compound  symmetry  case  method  result
In3Al2P5  R3m  on the lattice of Ga3Al2P5  PBE  ⟨d$_{NN}$⟩ 2.346 Å; avg. NN distance at the In site (4 neighbors) 2.434 Å
Sr3Zr2HfO9  P-3m1  on the lattice of Ba3Zr2HfO9  PBE  ⟨d$_{NN}$⟩ 2.279 Å; avg. NN distance at the Sr site (12 neighbors) 2.981 Å
Ag$_{2}$PtO$_{2}$  R$\bar{3}$m  -  PBE  ⟨d$_{NN}$⟩ 2.384 Å; unit cell dimension a 3.095 Å; avg. NN distance at the Pt site (6 neighbors) 2.060 Å
Mo3ReS8  P-6m2  +2.4% biaxial strain in the (0001) plane, other dimensions held  PBE+D3(BJ)  ⟨d$_{NN}$⟩ 2.410 Å; shortest S–neighbor distance in the first coordination shell 2.388 Å; longest center-to-vertex distance in the S coordination polyhedron 2.417 Å